{"formula": "CuCdHgAs2O8", "sg": "P1", "xc": "PBEsol+U", "largest on-site spin moment [Bohr magnetons]": 0.665}
{"formula": "Ba2CuO3", "sg": "Immm", "case": "uniaxial [001] strain of -0.5%", "xc": "HSE", "density of electronic states g(E) within roughly 0.2 eV on either side of the Fermi level [states/eV per atom]": 0.088, "E(ε) − E(0) [meV per atom]": 0.141, "tension-positive uniaxial stress [GPa]": -0.593}
{"formula": "spinel CdGa2O4", "sg": "Fd-3m", "xc": "HSE06+BSE", "real part of the complex refractive index at 589 nm with excitonic effects": 2.088}
{"formula": "LiYCl4", "sg": "C2/m", "case": "uniaxial [010] strain of +1%", "xc": "r2SCAN+D3(BJ)", "remark": "without LO-TO splitting", "maximum zone-center phonon frequency (no LO-TO splitting) [cm-1]": 310}
{"formula": "ordered Zr0.5Hf0.5SeTe", "sg": "P2/m", "xc": "DFT-LDA", "calculated Eg [eV]": 0.00}
{"formula": "CuInSSe", "sg": "I212121", "xc": "optB88-vdW", "E_f [eV atom⁻¹]": -0.52}
{"formula": "RuNi2AgAl4", "sg": "P4/mmm", "xc": "HSE", "calculated Eg [eV]": 0.00}
{"formula": "antimony selenide bromide (SbSeBr)", "sg": "P21/m", "xc": "HSE06+D3", "lowest optical phonon frequency at Γ (imaginary shown as negative) [cm-1]": 25.38}
{"formula": "ZnWN2", "sg": "P63/mmc", "xc": "GGA-PBEsol", "remark": "doubtful: the gap is so narrow that the bands may be inverted", "hole conductivity effective mass (directional harmonic mean) [m_e]": 0.656}
{"formula": "ordered ZnS0.4Se0.6", "sg": "Imm2", "case": "uniaxial [010] strain of +1.2%", "xc": "r²SCAN", "unit cell dimension a [angstrom]": 3.928, "cell parameter along the b axis [angstrom]": 19.88, "lattice parameter c [angstrom]": 5.511, "density ρ [g/cc]": 4.846, "mean nearest-neighbour distance [angstrom]": 2.375, "distance from sulfur to the closest atom in its first coordination shell [angstrom]": 2.340}
{"formula": "CaAgAsO4", "sg": "I-4", "xc": "GGA-PBEsol", "bulk elastic modulus [GPa]": 51}
{"formula": "Pb2Sn2HgS5", "sg": "Cm", "xc": "r²SCAN", "average volume per atom [Å³ per atom]": 25.9}
{"formula": "LaAl2Si2", "sg": "P-3m1", "case": "ε_biax = +1% in the (0001) plane", "xc": "GGA-PBEsol", "density of electronic states g(E) within roughly 0.2 eV on either side of the Fermi level [states/eV per atom]": 0.386, "E(ε) − E(0) [meV per atom]": 1.580, "direction-averaged in-plane stress σip (positive for tension) [GPa]": 1.166}
{"formula": "ordered Cs0.5Rb0.5LaO2", "sg": "P-6m2", "case": "ε_biax = +1.5% in the (0001) plane", "xc": "GGA-PBEsol", "remark": "without LO-TO splitting", "maximum zone-center phonon frequency (no LO-TO splitting) [cm-1]": 412}
{"formula": "KHCl2", "sg": "R-3m", "xc": "HSE", "E_f [eV atom⁻¹]": -1.31}
{"formula": "CaFeOTe", "sg": "P21/m", "xc": "GGA-PBEsol", "E_f [eV atom⁻¹]": -1.35}